First-principles data

We ran r2SCAN on the (010) surface of ZrTiTe3 in P21/m (9.5 Å film) and found that its work function is 4.56 eV.
When the (100) face of tetragonal ordered Zr0.25Ti0.75N in I4/mmm, tetragonal (6.5 Å thick film) is calculated with PBEsol, the work function is 2.73 eV.
We ran PBEsol on the (11-20) face of rhombohedral TiCrC in R3m, rhombohedral (10.3 Å thick film) and found that its work function is 3.37 eV.
We ran r2SCAN on the (010) surface of Rh3GeBi2 in Cmc21 (10.1 Å film) and found that its work function is 4.56 eV.
When a sheet of TaSSe in R3m (2 layers) is calculated with r2SCAN+D3(BJ) (remark: doubtful), the work function is 5.88 eV.
When a (110) film of TiTaMnIr (about 9 Å thick, with Pd for the outermost Ir) is calculated with r2SCAN, the work function is 4.52 eV.
When the (101) face of tetragonal Ta4Mo in I4/mmm, tetragonal (9.5 Å thick film) is calculated with rMS-RPBEl, the work function is 3.52 eV.
When the (11-20) face of rhombohedral Ti2AlC in R3m, rhombohedral (4.5 Å thick film) is calculated with r2SCAN+D3(BJ)-ATM, the work function is 3.57 eV.
When the (100) face of tetragonal SrIrSi in P4/nmm, tetragonal (10.2 Å thick film) is calculated with HSEsol, the work function is 3.23 eV.
When a slab model of the (001) surface of Nb2W (thickness ≈ 10 Å) is calculated with PBEsol, the work function is 3.92 eV.
We ran HISS on the (10-10) face of hexagonal Nb2CoNi3 in P6_3/mmc, hexagonal (12.3 Å thick film) (remark: doubtful) and found that its work function is 4.25 eV.
When a slab model of the (111) surface of K2VBr6 (~12 Å thick, indexed on the ordered crystal's axes, outermost K replaced by Cs) is calculated with r2SCAN, the work function is 5.57 eV.